DFT results

rev-vdW-DF2 gives HCO on Ru(0001) with 5.9 preadsorbed O atoms per nm² (lateral cell area: 1.02 nm²) a closest C(ads)–Ru(surf) contact of 2.14 Å, a closest O(ads)–Ru(surf) contact of 2.07 Å, an intra-adsorbate C–H bond length of 1.11 Å and an intra-adsorbate C–O bond length of 1.29 Å. r2SCAN meta-GGA gives a F–Ti defect pair (F_O–Ti_Hf) in ordered Hf₀.₅Zr₀.₅O₂ (Pc, No. 7) (polar orthorhombic phase, alternating Hf/Zr (001) layers, charge state +1, O site coordinated by 2 Hf (2.04–2.13 Å) and 1 Zr (2.17 Å)) (remark: such values missed their lab check, which had only other elements) a Zr 3d XPS binding energy shift from the pristine host (initial-state approximation, one atom 2.8 Å away from the defect center) of 0.25 eV. r2SCAN+rVV10 predicts that the band of the N-H stretch of hydrogen-bonded NH bonded to two Si (one mode per cell) at the reacting site after the step N-H* + HfI4 → N-HfI3* + HI on NH₂/NH-terminated β-Si₃N₄(0001) (6.0 NH₂ nm⁻², 6.0 NH nm⁻²) (A_cell = 1.5 nm²) (remark: not checked against measurements; the product may have lower forms) has a surface-normal component of the infrared intensity per cell of 36 km/mol. HSE06 hybrid DFT gives a Hf–vacancy defect pair (Hf_Al–V_Al) in α-alumina (charge +2, spin 2, about C1 symmetry, nucleus: O with 3 Al at 1.88 to 1.97 Å, with the most spin) (remark: the ground state is unsure) a ¹⁷O isotropic hyperfine coupling constant of -13.3 MHz, an A_dip(¹⁷O) (A∥ = A_iso + 2A_dip) of -30.9 MHz, a ¹⁷O quadrupolar coupling constant CQ of -13.4 MHz, an asymmetry parameter η of 0.20, a spin density integrated over the atom's Voronoi cell of 0.817 electrons and a Ns↑ − Ns↓ in the atom's PAW sphere of 0.013 electrons. HSE06 hybrid DFT predicts that V_O defect in the interface region of GeO₂ on Ge(001) (at a depth of 4.8 Å in amorphous GeO₂ from interface 1, 2-fold coordinated by Ge) (remark: one site in one model; this method missed its lab check) has an A_iso(73Ge) of the atom with the highest spin population, q = -1 of -653.8 MHz. HSE06-D3(BJ)//r2SCAN+rVV10 predicts that the etch step (*O)2SiF2 + CF2(g) → (*O)SiF2-CF2-*O (CF2 inserting into the Si-O back bond; once the site has reacted with 1 HF) on a-SiO₂ with 4.1 F atoms/nm² (initial bonds (Å) of one Si at the site: F 1.56, F 1.57, O 1.60, O 1.60, bond broken: 1.60 Å, cell area: 1.45 nm²) (remark: r2SCAN+rVV10 missed its lab check on barriers; one patch of a glass that a learned potential made; one site of one small amorphous model; the surface is metastable, as it has a lower form) has an activation energy from the adsorbed state of 0.61 eV, an energy of the transition state with respect to the infinitely separated reactants of 0.38 eV, an activation energy of the reverse reaction of 1.23 eV and a ΔE‡_overall (maximum of Ej − Ei with state j after state i) of 0.61 eV. r2SCAN+rVV10 predicts that the band of the W-F stretch of F bonded to W (one mode per cell) at the reacting site after the step WF6 → WF5* + F* on bare Mo(110) (1.1 nm² cell) (remark: the product may have lower forms) has a mean bond length ⟨r⟩ of the stretching bonds of 1.912 Å and a longitudinal Cartesian force constant between the bonded atoms of 22.7 eV/Å². r2SCAN molecular dynamics gives a recoiling Al atom in AlF₃ (aluminum fluoride) (α-AlF₃, 6 F neighbours, 176-atom supercell at 0 K, PKA direction [0.3 0.7 -1 0.59], 9° from the closest bond direction, impact parameter 0.3 Å with the F atom 1.8 Å ahead, single trajectory at E_PKA = 67.5 eV) an instantaneous KE of the primary recoil (t = 3.59 fs) of 47.17 eV, an instantaneous KE of the primary recoil (t = 5.23 fs) of 18.85 eV, an instantaneous KE of the primary recoil (t = 7.05 fs) of 8.09 eV, an instantaneous KE of the primary recoil (t = 10.76 fs) of 6.12 eV, an instantaneous KE of the primary recoil (t = 15.86 fs) of 5.18 eV and an instantaneous KE of the primary recoil (t = 24.25 fs) of 4.13 eV.